A neutral O vacancy defect (site 2 of 5) in gamma-PbGe4O9 (28-atom simulation cell) was studied in GW (G0W0 from PBEsol), where its calculated widest gap near the Fermi level equals 3.539 eV and its calculated gap between filled and empty levels equals 3.539 eV. Within DFT-LDA, CsRbAuP (Amm2) is found to have a calculated widest gap near the Fermi level of 0.554 eV and a calculated gap between filled and empty levels of 0.554 eV. GdCuO2 (P63/mmc) was studied in HSE06 hybrid DFT, where its calculated widest gap near the Fermi level equals 3.792 eV, its calculated gap between filled and empty levels equals 3.792 eV and its largest spin moment on one atom equals 6.930 μB. A neutral Al-on-Si antisite in Mg3Al2Si3O12 (Ia-3d) (80-atom cell) was studied in SOGGA11-X, where its calculated widest gap near the Fermi level equals 7.372 eV, its calculated gap between filled and empty levels equals 1.623 eV, its net spin moment of the cell equals 1 μB and its largest spin moment on one atom equals 0.181 μB. In experiments on undoped Mg3Al2Si3O12 (pyrope, Ia-3d), the band gap is 8.7 eV (300 K, normal-incidence specular reflectance). Within r2SCAN meta-GGA, Cd3Tl2Sb3 (#2) is found to have a calculated widest gap near the Fermi level of 0.250 eV and a calculated gap between filled and empty levels of 0.250 eV. Within GW (G0W0 from PBE), Ga7Te10 (#155) is found to have a calculated widest gap near the Fermi level of 1.648 eV and a calculated gap between filled and empty levels of 1.648 eV. Ga substituting for In (site 2 of 6) in In6AlP7 (R3m) (1 in 18) was studied in HSE06 hybrid DFT, where its calculated widest gap near the Fermi level equals 1.652 eV and its calculated gap between filled and empty levels equals 1.652 eV. A substitutional Au impurity at the Mg site in chalcopyrite MgGeAs2 (substituted fraction x = 1/8) was studied in DFT (PBEsol), where its calculated widest gap near the Fermi level equals 0.344 eV and its calculated gap between filled and empty levels equals 0.000 eV. A neutral Ti vacancy defect (site 1 of 2) in Cu2Ti3O8 (#12) (26-atom simulation cell) was studied in HSE06 hybrid DFT (remark: not the ground state), where its calculated widest gap near the Fermi level equals 1.625 eV, its calculated gap between filled and empty levels equals 0.981 eV, its net spin moment of the cell equals 0.000 μB and its largest spin moment on one atom equals 0.001 μB. Within r2SCAN meta-GGA, Ga substituting for Sn in MgTl2SnTe4 (I-42m) (1 in 4) is found to have a calculated widest gap near the Fermi level of 0.852 eV and a calculated gap between filled and empty levels of 0.000 eV. Within HSE06 hybrid DFT, a substitutional Li impurity at the Hg site in Cd3HgS3Se (#8) (substituted fraction x = 1/4) is found to have a calculated widest gap near the Fermi level of 1.625 eV and a calculated gap between filled and empty levels of 0.000 eV. Within DD-PBE0, Te substituting for Hf in vacancy-ordered double perovskite Rb2HfCl6 (Fm-3m) (1 in 4) is found to have a calculated widest gap near the Fermi level of 5.771 eV and a calculated gap between filled and empty levels of 5.771 eV. Within PBE0, BaV3O8 (P21/m) (remark: doubtful) is found to have a calculated widest gap near the Fermi level of 3.578 eV. Within HSE06 hybrid DFT, Ge8S3Te5 (#6) is found to have a calculated widest gap near the Fermi level of 0.255 eV and a calculated gap between filled and empty levels of 0.255 eV. Within HSE06 hybrid DFT, a substitutional Ge impurity at the C site (site 2 of 2) in CsCaCO3F (#189) (substituted fraction x = 1/6) is found to have a calculated widest gap near the Fermi level of 5.340 eV and a calculated gap between filled and empty levels of 5.340 eV. A neutral Zn vacancy (site 1 of 5) in Cd2Zn5S7 (R3m) (42-atom cell) was studied in HSE06 hybrid DFT, where its calculated widest gap near the Fermi level equals 2.314 eV and its calculated gap between filled and empty levels equals 0.000 eV.